Calculated properties

isolated neutral Fe–Zr atom pair, lowest state found, referenced to the free atoms; scalar-relativistic CCSD(T) (remark: not checked against measurements; less sure, as one determinant describes the pair poorly); interaction energy (1.2 Å apart) 30.05 eV; interaction energy (1.3 Å apart) 15.48 eV; interaction energy (1.5 Å apart) 2.105 eV; interaction energy (1.6 Å apart) -0.391 eV; interaction energy (1.8 Å apart) -2.525 eV
O-site N dopant in amorphous InGaZnO (In/Ga/Zn = 2/3/1), original O-site coordination: 1 Ga + 2 In at 1.87, 2.12 and 2.14 Å, respectively; HISS (remark: a learned potential made the glass; not checked against measurements, and a related check on crystals missed; one site in one model); transition level below conduction band (+1/-1) 1.13 eV; transition level above valence band (+1/-1) 2.51 eV
wurtzite-structure GaN containing 8.33 at.% zinc and 8.33 at.% hafnium relative to total cations, zero pressure, one Ga₄₀Zn₄Hf₄N₄₈ SQS, single-domain state; r2SCAN+rVV10 (remark: this method missed its lab check); piezoelectric constant d33 5.0 pm/V; piezoelectric constant d31 -2.2 pm/V; piezoelectric constant d15 -3.4 pm/V; piezoelectric constant d33,f of a clamped film (along c) 3.55 pm/V
ordered Ge₀.₂₅Si₀.₇₅ (P-4m2), point defect Se_Ge, ordered alloy; r2SCAN with HSE06 band edges (remark: this method missed its lab check on levels); zero phonon line (electron capture at charge +2) 0.57 eV; relaxation energy (electron capture at charge +2) 0.06 eV; emission width at 300 K (electron capture at charge +2) 0.13 eV
adsorbed cyclo[CH₂CH₂CH₂CH₂CH₂] on the Al-terminated θ-CuAl₂(001) surface; optB88-vdW//rev-vdW-DF2 (remark: the same calculation in rev-vdW-DF2 missed its lab check); adsorption energy (negative if bound) -0.47 eV; formation energy (against CH4(g) and H2(g)) 3.00 eV
In₂O₃ with an amorphous structure, O atom (neighbours In at 2.09 Å (which has 4 O), In at 2.19 Å (5 O), In at 2.37 Å (6 O), In at 2.46 Å (6 O); 2.35 Å from the defect) at an O vacancy (charge +1; the missing O was bonded to 4 In; nearest metals In at 2.0 Å, In at 2.2 Å, In at 2.3 Å, In at 2.7 Å and In at 3.4 Å); DFT (r2SCAN) (remark: a learned potential made the glass; it may ionize in a larger cell; this form is never the stable one in HSE06); net s spin on the atom (in its PAW sphere) 0.004 electrons; net p spin on the atom (in its PAW sphere) 0.044 electrons
CHC(O)CO/Cu(111) adsorption system; optB88-vdW//rev-vdW-DF2 (remark: the same calculation in rev-vdW-DF2 missed its lab check); formation energy (against CH4(g), H2O(g) and H2(g)) 6.15 eV
hydrogen-passivated Si₀.₅Ge₀.₅(100)-2×1 surface (one H on each dimer atom), C atom (in C9H24HfN3; bonded to 3 H and C; one of 3 alike) of the adsorbed product of the step Si-H* + Hf(NEtMe)4 → Si-Hf(NEtMe)3* + HNEtMe, 0.82 nm⁻² coverage; PBEsol ΔSCF on r2SCAN+rVV10 geometries (remark: not checked against measurements; one random arrangement of the alloy; the product may have lower forms); core-level C 1s binding-energy shift (relative to C bonded to 3 H and C in gaseous Hf(NEtMe)4) -0.26 eV
Ni₂Ga (P6₃/mmc), DFT-r2SCAN optimised crystal structure; DFT (PBEsol) (remark: the lattice has imaginary phonons at 295 K in one or more functionals); mean Fermi velocity 4.89 ×10⁵ m/s
SiCl₂I₂ → SiClI₂ + Cl (gas phase); ωB97M-V//ωB97X-D3(BJ) (remark: not checked against measurements); bond dissociation energy at 0 K 4.48 eV
aqueous cleavage of the Si-Si bond of Si(BH3⁻)(SiH3)(OH)-SiH3 (a cluster model of silicon with boron) by HF, direct reaction in 1 M etchant without forming an adduct, 3 extra explicit solvent waters; ωB97M-V/SMD//B3LYP-D4 (remark: this method missed its lab check); electronic energy of the reactant complex relative to the separated reactants -34.0 kJ/mol; electronic energy of the first transition state relative to the separated reactants (Si-F forms, Si-Si breaks and 2 H transfers) 35.6 kJ/mol; electronic energy of the intermediate relative to the separated reactants (with the bond broken and a new group on the center) 15.4 kJ/mol; electronic energy of the second transition state relative to the separated reactants (2 H transfers) 24.9 kJ/mol; electronic energy of the product complex relative to the separated reactants -145.1 kJ/mol
Y₂O₃ (bulk) (Ia-3), etch reaction 1/2 Y2O3(s) + 3 Hacac(g) → Y(acac)3(g) + 1.5 H2O(g); r2SCAN+rVV10; overall reaction energy per atom removed -0.24 eV
the aqueous cleavage of the Ge-H bond of GeH2(GeH3)-H (a cluster model of germanium) by HF, 3 further explicit waters, etchant at 1 mol/L, direct path with no adduct; DLPNO-CCSD(T)/CBS//B3LYP-D4 plus ωB97M-V/SMD solvation (remark: this method missed its lab check); Gibbs energy of the reactant complex relative to the separated reactants (25 °C) 31.4 kJ/mol; Gibbs energy of the transition state relative to the separated reactants (Ge-F forms, Ge-H breaks and 4 H transfers, 25 °C) 167.3 kJ/mol; Gibbs energy of the product complex relative to the separated reactants (25 °C) 17.3 kJ/mol
monoclinic HfO₂ (P2₁/c), point defect Coᵢ, charge +3, spin 1, about Ci symmetry, nucleus: Hf with 7 O at 2.01 to 2.30 Å, 4.72 Å from the atom with the most spin, mean of 2 alike; hybrid DFT (HSE06) (remark: hardly checked against measurements for such a metal; the isotropic part lacks core polarization); principal ¹⁷⁷Hf hyperfine value (smallest in size) 0.60 MHz; principal ¹⁷⁷Hf hyperfine value (middle in size) 0.63 MHz; principal ¹⁷⁷Hf hyperfine value (largest in size) 1.62 MHz
gas-phase insertion pathway from WOCl₄ + SiCl₂ to WO(SiCl₃)Cl₃; PBE0-D3(BJ)//ωB97X-D3(BJ) (remark: the same calculation in ωB97M-V missed its lab check on transition metals' reaction enthalpies); reaction enthalpy at 298 K -174.0 kJ/mol
alpha-Al₂O₃ (R-3c), Hᵢ–Si_Al complex, charge +1, spin 1/2, about C1 symmetry, nucleus: O with 1 Si at 1.84 Å, 3 Al at 1.91 to 2.01 Å and 1 H at 2.06 Å, 2.06 Å from the atom with the most spin; r2SCAN on HSE06 geometries (remark: this charge is never the stable one; in a test radical the isotropic part was over 25% off the all-electron value); isotropic ¹⁷O hyperfine coupling a -44.8 MHz; axial ¹⁷O hyperfine coupling b (A∥ = a + 2b) -7.97 MHz
gaseous PH2(OtBu), name: (tert-butoxy)phosphine; PBE0-D3(BJ)//ωB97X-D3(BJ) (remark: not checked against measurements); vertical ionization energy 9.30 eV; adiabatic ionization energy 8.23 eV
second transition state in the aqueous cleavage of the Si-Si bond of Si(SiH3)(PH2)(OH)-SiH3 (a cluster model of silicon with phosphorus) by water, 3 further explicit waters, in pure water, associative path; at this point: Si-Si breaks and 2 H transfers; B3LYP-D4/C-PCM; Si-Si distance (bond to the leaving group) 3.390 Å; magnitude of the imaginary frequency 66 cm-1
C at the coincidence interface of Al(111) with Al2-terminated α-Al2O3(0001), one solute atom per 0.83 nm², matched at 3:1 surface cells, rotated by 30°, Al2O3 strained by 2.8% and 2.8%; DFT (PBEsol) (remark: not checked against measurements; an idealized interface, with no sites tried inside the Al2O3; the interface's composition is only metastable; a lower, rearranged form isn't counted); segregation energy from an interstitial site in bulk Al (negative if bound) (most stable site) -0.46 eV
wurtzite GaN with Zn on 8.33% of the cation sites and Ge on 8.33% of the cation sites, stress-free, one quasi-random Ga40Zn4Ge4N48 cell, single domain; hybrid DFT (HSE06) (remark: not checked against measurements); piezoelectric constant e33 0.72 C/m²; piezoelectric constant e31 -0.41 C/m²; piezoelectric constant e15 -0.28 C/m²; piezoelectric constant e31,f of a clamped film -0.59 C/m²
YCo₂Si₂ (I4/mmm), (101) surface orientation, [010] transport direction, no grain boundaries, purely diffuse surface scattering; r2SCAN + a Boltzmann size-effect model (remark: not checked against measurements; its bulk resistivity comes from a calculation that missed its lab check); square-wire resistivity at 295 K (5 nm wide) 54.7 μΩ cm; square-wire resistivity at 295 K (10 nm wide) 36.1 μΩ cm; square-wire resistivity at 295 K (20 nm wide) 26.2 μΩ cm
bare (111)-oriented iridium surface, Ru atom (in C14H17Ru; bonded to 6 C, and to 3 Ir of the surface) of reacted Ru(EtCp)2 (split into C14H17Ru (on Ir) and H (on Ir)), 0.98 nm⁻² coverage; PBEsol ΔSCF on r2SCAN+rVV10 geometries (remark: not checked against measurements; other products may be lower; less sure for a transition metal in a compound); core-level Ru 3d5/2 binding-energy shift (relative to Ru bonded to 10 C in gaseous Ru(EtCp)2, after adding the adsorbate-free surface's work function) 0.11 eV
amorphous SiO2 with 4.1 OH per nm², reaction [C4H10O3P]* + Ru(chd)(CO)3 → [C4H10O3P]Ru(chd)(CO)2* + CO (Ru(chd)(CO)3 = tricarbonyl(1,3-cyclohexadiene)ruthenium) at a full inhibitor layer of butylphosphonic acid (bound by BuPO3H2 + OH* → PC4H10O3* + H2O; 3.4 per nm²), less one molecule per cell,, 1.45 nm² cell, gas at 10 Pa; transition-state theory on optB88-vdW//r2SCAN+rVV10 (remark: not checked against measurements; one patch of a glass that a learned potential made; the slab has a lower form; with estimated vibrations); Arrhenius activation energy of desorption of the gaseous product (250 °C) 0.25 eV; log10 of the rate constant of desorption of the gaseous product in s⁻¹ (250 °C) 11.1
interstitial H near the Al₂O₃/Al₀.₂₅Ga₀.₇₅N(0001) interface, depth 5.0 Å in amorphous Al₂O₃ from interface 1 (Ga-polar (0001) Al₀.₂₅Ga₀.₇₅N/a-Al₂O₃), q = +1: bonded to 1 O, q = -1: bonded to 2 Al; hybrid DFT (HSE06) (remark: one site in one model; its depth differs with its charge); net spin moment (charge state -1) 0.00 μB; length of the H atom's shortest bond, to Al (charge state -1) 1.599 Å; intrinsic atomic orbital (IAO) charge of the H atom (charge state -1) -0.28 e
CH₃CHNC(CH₃)NC(CH₂)CH₃ adsorbate on Ni-terminated δ-Ni₂Si(100) (lattice axes b < a < c); RPBE//rev-vdW-DF2 (remark: the same calculation in rev-vdW-DF2 missed its lab check); adsorption energy (negative if bound) -0.99 eV; formation energy (against CH4(g), NH3(g) and H2(g)) 8.90 eV
gas-phase abstraction Al(CH3CH(CH3)O)(CH3)2 + OH → Al(CH3CH(CH3)O)(CH2)(CH3) + H2O; PBE0-D3(BJ)//ωB97X-D3(BJ); reaction enthalpy at 298 K -75.3 kJ/mol
In-Ga-O in the amorphous phase (In:Ga at. ratio 3:1), In atom (bonded to 5 O; 3.93 Å from the defect) at an O vacancy holding two H (charge +2; as one H on metal and a hydroxyl; the missing O was bonded to 3 In; nearest metals In at 1.8 Å, In at 2.2 Å, In at 2.3 Å, In at 3.7 Å and In at 3.7 Å); DFT (r2SCAN) (remark: such values missed their lab check, which had only other elements; a learned potential made the glass); quadrupole coupling C_Q of ¹¹⁵In 185 MHz; field-gradient asymmetry η 0.65
bare Si(001)-2×1, band of the antisymmetric Si-H stretch of SiH2 bonded to C and Si (one mode per cell) at the reacting site after the step Si2H6(g) → Si2H5* + H* (at the two atoms of one dimer (bare Si and bare C)), cell area 2.4 nm²; DFT (PBEsol) (remark: the product may have lower forms); harmonic wavenumber 2121 cm-1
substitutional Ti at the Ta site 1.3 Å below the Al-terminated Al₃Ta(110) surface; rev-vdW-DF2 (remark: this method missed its lab check on pure metals); substitution energy (Ti taken from solid Ti, Ta returned to solid Ta) -0.44 eV; segregation energy (from the like site 4.0 Å deep, negative if this site is favored) -0.10 eV
a-Si₃N₄ surface bearing 4.3 NH₂ groups and 4.3 NH groups per nm², reaction N-H* + Hf(NO3)4 → N-Hf(NO3)3* + HNO3 at a full inhibitor layer of acetylacetone (enol) (bound by Hacac + NH2* → C5H7O2* + NH3; 3.4 per nm²), less one molecule per cell,, A = 1.16 nm², P = 10 Pa; transition-state theory on rev-vdW-DF2//r2SCAN+rVV10 (remark: not checked against measurements; from a constrained structure, not a true saddle; its edge-sharing tetrahedra may be unusually reactive; one patch of a glass that a learned potential made; the slab has a lower form; the true top may be higher; with estimated vibrations); Arrhenius activation energy of the reaction from the adsorbed state (250 °C) 2.81 eV; log10 of the rate constant of the reaction from the adsorbed state in s⁻¹ (250 °C) -14.0; log10 of the reaction probability per collision (250 °C) -20.7
the reaction Al(CH3)* → Al* + CH3* on Al/Ir-terminated IrAl(110); RPBE//rev-vdW-DF2 (remark: this method puts whole depositions too far uphill); reaction energy (each species adsorbed separately) 1.12 eV
non-defective In–O bond near the a-Al₂O₃/In₂O₃(001) (bixbyite) interface, 0.6 Å into the bixbyite In2O3 from interface 2, total charge 0, reaction: In-O + H2O → In-OH + H-O; HSE06 + transition-state theory with a kT/h prefactor (remark: one path at one site in one model; the reactants have a lower arrangement; not checked against measurements); log10 of the zero-point-corrected forward rate per second (at 125 °C) 6.0; log10 of the zero-point-corrected forward rate per second (at 400 °C) 9.1